compound	symmetry	case	functional	remark	result
GaGeSe	R-3m	sheet, 1 layer	HSE06+D3	-	mean distance to the nearest neighbour 2.441 Å; height between the outermost atoms 7.931 Å; lattice constant a 3.873 Å
Nb<sub>5</sub>AlSn<sub>2</sub>	I4/mcm	(101) surface, 6.9 Å film	GGA-PBEsol	-	surface energy 2.12 J/m2
ZrNiAl	P-62m	Hf<sub>Zr</sub>, 1 in 9	r²SCAN	-	substitution energy 0.01 eV
CoNiInSb	Pmma	Co<sub>Sb</sub><sup>0</sup>, 32-atom cell	GGA-PBEsol	-	density of states within about 0.4 eV of the Fermi level 0.773 states/eV per atom; spin polarisation near the Fermi level -35.23 %; net spin moment of the cell 8.006 μB; largest spin moment on one atom 1.957 μB
ZrNi2Si2	I4/mmm	Cd substituting for Zr, 1 in 5	r²SCAN	-	lattice constant a 3.791 Å; lattice constant c 9.540 Å; mean distance from the doped site to its 16 nearest neighbours 2.988 Å; change in volume per atom 1.100 %
PNO	Cc	As substituting for N, 25% As	GGA-PBEsol	-	calculated widest gap near the Fermi level 2.649 eV; calculated gap between filled and empty levels 2.649 eV
ordered NiGe<sub>0.25</sub>Si<sub>0.75</sub>	Pmn2<sub>1</sub>	(010) surface, 10.4 Å film	HSE	-	calculated band gap 0.00 eV
ScInAl<sub>2</sub>N<sub>4</sub>	P3m1	Li<sub>i</sub><sup>0</sup>, 32-atom cell	HSEsol	-	calculated widest gap near the Fermi level 2.463 eV; calculated gap between filled and empty levels 0.000 eV
MgSiPAs	-	(010) film, about 8 Å thick ({110} on the underlying tetragonal axes)	GGA-PBEsol	-	calculated smallest direct gap 0.899 eV
Pd<sub>8</sub>AuSn<sub>2</sub>	P-1	-	HSE	-	density of states within about 0.4 eV of the Fermi level 0.312 states/eV per atom
Ba<sub>2</sub>MgAl<sub>3</sub>Ge<sub>4</sub>	P-4m2	-	SCAN	-	density of states within about 0.4 eV of the Fermi level 0.271 states/eV per atom
CuHg<sub>2</sub>BSe<sub>2</sub>S<sub>2</sub>	P1	-	HSE	-	calculated band gap 0.90 eV
RbBeCl<sub>3</sub>	Cmc2<sub>1</sub>	H<sub>i</sub><sup>0</sup>, 30-atom cell	PBEsol+D3(BJ)	-	net spin moment of the cell 1 μB; largest spin moment on one atom 0.224 μB
Ti<sub>5</sub>MoC<sub>4</sub>Si<sub>2</sub>	P3m1	-	HSE	-	density of states within about 0.4 eV of the Fermi level 0.232 states/eV per atom
Ta2Rh	I4/mcm	(101) surface, 11.9 Å film	r²SCAN	-	work function 4.46 eV
Pt<sub>3</sub>Cu<sub>2</sub>Al<sub>3</sub>	P4mm	Cu<sub>Al</sub><sup>0</sup> (next to 6 Al, 4 Cu and 2 Pt), 32-atom cell, from the pure elements	r²SCAN	-	defect formation energy 0.24 eV
Mo3ReS6Te2	P1	-	PBEsol+DMFT	-	largest lasting moment of a d shell in the paramagnet 0.104 μB; largest instantaneous moment of a d shell 1.750 μB
TaW3S7Se	Cm	-	r²SCAN+D3(BJ)	-	lattice constant a 25.35 Å; lattice constant b 3.226 Å; lattice constant c 5.591 Å
D022 VPt<sub>3</sub>	I4/mmm	Zr<sub>Pt</sub> (site 2 of 2), 1 in 27	AM05	doubtful: it includes the strain energy of another functional's geometry	substitution energy -1.03 eV
ZrNi2Al5	I4/mmm	(100) surface, 10.0 Å film	HSE	-	work function 4.42 eV
LiSb3O4Cl2	Amm2	-	GGA-PBEsol	-	energy of formation -1.43 eV/atom
mitrofanovite Pt<sub>3</sub>Te<sub>4</sub>	R-3m	Al<sub>Pt</sub> (next to 3 Pt and 3 Te), 1 in 12	r²SCAN	-	density of states within about 0.4 eV of the Fermi level 0.354 states/eV per atom
La<sub>3</sub>NiSi<sub>3</sub>	Imm2	(010) surface, 4.3 Å film	HSE	-	work function 2.84 eV
Ti<sub>2</sub>Pd<sub>2</sub>Sn	R-3m	(0001) surface, 14.2 Å film	r²SCAN+D3(BJ)-ATM	-	density of states within about 0.2 eV of the Fermi level 0.546 states/eV per atom; spin polarisation near the Fermi level 48.88 %; largest spin moment on one atom 0.898 μB
Ti<sub>3</sub>Pd<sub>5</sub>	P4/mmm	Nb<sub>Pd</sub> (next to 9 Pd and 5 Ti), 1 in 20	r²SCAN	-	density of states within about 0.4 eV of the Fermi level 0.784 states/eV per atom
Sn2PbGe2STe4	P1	-	r²SCAN	-	density 6.068 g/cm³; mean distance to the nearest neighbour 2.773 Å; lattice constant a 4.523 Å; lattice constant b 6.389 Å; lattice constant c 11.32 Å; mean distance from Ge to its nearest neighbour 2.403 Å
In8P3As2Sb3	Cm	-	r²SCAN	-	lattice constant a 7.587 Å; lattice constant b 4.382 Å; lattice constant c 28.86 Å
CoCu2	P2/m	(001) surface, 18.5 Å film	optB88-vdW	-	work function 5.06 eV
ZrNb2MoN4	P3m1	neutral N interstitial, 32-atom cell, from the pure elements	r²SCAN	-	defect formation energy 3.39 eV
SrRhGa	P4/nmm	(101) surface, 11.2 Å film	HSE	-	work function 3.75 eV
L12 AlCu3	Pm-3m	-	r²SCAN	-	density of states within about 0.4 eV of the Fermi level 0.286 states/eV per atom
SrIn<sub>8</sub>	I4/mmm	-	PET-OMAD-S (machine-learned potential)	doubtful: it relaxed to a cell whose proportions differ from the given one's by over 8%	volume 26.5 Å³/atom